Computed values

Task: estimate the PBEsol result for MgCd₂S₃ (space group I-4m2) (+1% uniaxial strain along [001]).
Answer: ΔE vs. the undeformed cell 0.169 meV per atom and uniaxial stress (+ tensile, − compressive) 0.273 GPa

Q: What does PET-OMAD-S (machine-learned potential) give for GaAl₂As₂Sb (space group Imm2) (+2.4% biaxial strain in the (010) plane)?
A: The ΔE vs. the undeformed cell is 10.92 meV per atom and the mean biaxial stress (tension positive) is 2.855 GPa.

Q: What does LDA give for Cs₂SeF₂Cl₄ (space group I4/mmm) (+2.25% uniaxial strain along [110])?
A: The ΔE vs. the undeformed cell is 0.820 meV per atom and the uniaxial stress (+ tensile, − compressive) is 0.501 GPa.

Q: What does PBEsol give for pyrite-type SiN₂ (+0.5% uniaxial strain along [110])?
A: The ΔE vs. the undeformed cell is 0.448 meV per atom and the uniaxial stress (+ tensile, − compressive) is 3.916 GPa.

Q: What does LDA give for chalcopyrite CdSnAs2 (space group I-42d) (+1.6% biaxial strain in the (110) plane)?
A: The ΔE vs. the undeformed cell is 4.673 meV per atom and the mean biaxial stress (tension positive) is 1.694 GPa.

Q: What does rVV10 give for Sb₂SnSe₅ (space group P1) (-2.4% biaxial strain in the (001) plane)?
A: The ΔE vs. the undeformed cell is 2.538 meV per atom and the mean biaxial stress (tension positive) is -0.525 GPa.

Task: estimate the r2SCAN result for Ca3S2Se (space group P-3m1) (-3.6% biaxial strain in the (10-10) plane, other dimensions held).
Answer: ΔE vs. the undeformed cell 31.00 meV per atom and mean biaxial stress (tension positive) -6.063 GPa

Q: What does PET-MAD-S 1.6 (machine-learned potential) give for Hg₂Zn₄TeSSe₄ (space group C2) (+1.2% shear strain between [100] and [010])?
A: The ΔE vs. the undeformed cell is 0.353 meV per atom and the shear stress τ is 0.378 GPa.

Task: estimate the PET-OMAD-S+D3(BJ) (machine-learned potential) result for Ga₄TeSeS₂ (space group Cm) (+2% biaxial strain in the (100) plane, other dimensions held).
Answer: ΔE vs. the undeformed cell 6.674 meV per atom and mean biaxial stress (tension positive) 2.202 GPa

Task: estimate the SevenNet-0 (machine-learned potential) result for NbO (space group Pm-3m) (+3% biaxial strain in the (110) plane).
Answer: ΔE vs. the undeformed cell 16.82 meV per atom and mean biaxial stress (tension positive) 6.933 GPa

Q: What does SevenNet-0+D3(BJ) (machine-learned potential) give for Rb₃Al₂GaBi₃H₃ (space group R3) (+2% uniaxial strain along [1-100])?
A: The ΔE vs. the undeformed cell is 0.798 meV per atom and the uniaxial stress (+ tensile, − compressive) is 0.464 GPa.

Q: What does r2SCAN give for alpha-quartz GeO₂ (+3% biaxial strain in the (0001) plane)?
A: The ΔE vs. the undeformed cell is 5.411 meV per atom and the mean biaxial stress (tension positive) is 2.035 GPa.

Q: What does PBEsol give for Rb2HfCl2I4 (space group C2/m) (+0.5% uniaxial strain along [100])?
A: The ΔE vs. the undeformed cell is 0.056 meV per atom and the uniaxial stress (+ tensile, − compressive) is 0.099 GPa.

Q: What does PBEsol give for Rb₂SeCl₄IBr (space group I4mm) (+0.75% shear strain between [100] and [001])?
A: The ΔE vs. the undeformed cell is 0.042 meV per atom and the shear stress τ is 0.061 GPa.

Task: estimate the BEEF-vdW result for BiSbSeTe₂ (space group P2/m) (+1.5% uniaxial strain along [010]).
Answer: ΔE vs. the undeformed cell 1.213 meV per atom and uniaxial stress (+ tensile, − compressive) 0.748 GPa

Q: What does SevenNet-0 (machine-learned potential) give for AgZnPO₄ (space group I-4) (-1.6% biaxial strain in the (001) plane)?
A: The ΔE vs. the undeformed cell is 1.271 meV per atom and the mean biaxial stress (tension positive) is -0.844 GPa.

Task: estimate the vdW-DF3-opt1 result for CuC₂N₃ (space group Cmcm) (+2% biaxial strain in the (001) plane) (remark: doubtful: it relaxed to a cell whose proportions differ from the given one's by over 8%).
Answer: ΔE vs. the undeformed cell 0.190 meV per atom and mean biaxial stress (tension positive) 0.566 GPa

Q: What does PET-OMAD-S+D3(BJ) (machine-learned potential) give for Al₅As₂Sb₃ (space group I-4m2) (+2% biaxial strain in the (001) plane)?
A: The ΔE vs. the undeformed cell is 5.186 meV per atom and the mean biaxial stress (tension positive) is 1.579 GPa.

Task: estimate the PBEsol result for Ga₂Se₃ (space group I4₁md) (+1.2% biaxial strain in the (001) plane).
Answer: ΔE vs. the undeformed cell 1.743 meV per atom and mean biaxial stress (tension positive) 0.825 GPa

Q: What does rVV10 give for FeSi-type RuSi (space group P2₁3) (+3% uniaxial strain along [001], other dimensions held)?
A: The ΔE vs. the undeformed cell is 9.312 meV per atom and the uniaxial stress (+ tensile, − compressive) is 6.973 GPa.

Q: What does PET-OMat-S (machine-learned potential) give for Ti₆N (space group P-31m) (+1.5% biaxial strain in the (0001) plane, other dimensions held)?
A: The ΔE vs. the undeformed cell is 6.167 meV per atom and the mean biaxial stress (tension positive) is 4.098 GPa.

Q: What does r2SCAN give for cotunnite HfO2 (space group Pnma) (-3% uniaxial strain along [010], other dimensions held)?
A: The ΔE vs. the undeformed cell is 10.97 meV per atom and the uniaxial stress (+ tensile, − compressive) is -12.35 GPa.

Q: What does PBEsol give for B₃As₂Sb (space group I-4m2) (+1% biaxial strain in the (001) plane)?
A: The ΔE vs. the undeformed cell is 2.438 meV per atom and the mean biaxial stress (tension positive) is 2.598 GPa.

Task: estimate the r2SCAN result for MgCu₂GeTe₄ (space group I-42m) (+3% biaxial strain in the (001) plane).
Answer: ΔE vs. the undeformed cell 9.236 meV per atom and mean biaxial stress (tension positive) 1.690 GPa